Calculated properties

At the optB86b-vdW level, silicon monosulfide [Pnma] shows a magnetization M of 0.00 μ_B/atom.

At the r2SCAN level, MnBO3 [C2/c] shows a magnetization M of 0.00 μ_B/atom.